With HSEsol, we obtain for Al4N3P (space group P3m1) a calculated energy band gap of 0.00 eV. Calculations on Ag2LaP2Sr (space group No. 164) with rSCAN yield a calculated energy band gap of 0.00 eV. With SCAN, we obtain for Ga2PdPtTi2 (space group No. 187) a calculated energy band gap of 0.00 eV. Calculations on Pb5Se6Zn (space group No. 12) with SOGGA11-X yield a calculated energy band gap of 2.70 eV. Calculations on AgAsSc2Se2 (space group No. 119) with HSE06 yield a calculated energy band gap of 1.93 eV. With evGW0@r2SCAN, we obtain for MoSTe (space group No. 160) (+2% biaxial strain in the (0001) plane) (remark: doubtful: the step to a band edge, which was taken from another method's bands, may not hold here) a calculated energy band gap of 0.69 eV. With TM, we obtain for Cs2Ir3RbS6 (space group No. 8) a calculated energy band gap of 1.36 eV. Calculations on GeIn2Ni3 (space group No. 191) (-2.4% biaxial strain in the (11-20) plane, other dimensions held) with HSE06 yield a calculated energy band gap of 0.00 eV. With HSE06, we obtain for GeKSb (space group No. 156) a calculated energy band gap of 0.59 eV. With DD-RSH-CAM, we obtain for AuInS2 (space group No. 84) a calculated energy band gap of 4.50 eV. With DD-r2SCANH, we obtain for BrCl4ISTl2 (space group No. 107) (on the lattice of Cs2SCl4IBr) a calculated energy band gap of 3.11 eV. With HSE06, we obtain for Mg2PbS3 (space group No. 164) (+2% biaxial strain in the (0001) plane) a calculated energy band gap of 2.03 eV. With LDA, we obtain for Br3ClRb4 (space group No. 221) (+2.4% uniaxial strain along [110]) a calculated energy band gap of 3.90 eV. With LDA (VWN), we obtain for Mo3N2W (space group No. 25) a calculated energy band gap of 0.00 eV. Calculations on Bi3La3SeTe2Y3 (space group No. 8) (at 4 GPa) with PBEsol yield a calculated energy band gap of 0.00 eV. Calculations on O2SSn2 (space group No. 8) with HSE06 yield a calculated energy band gap of 2.04 eV.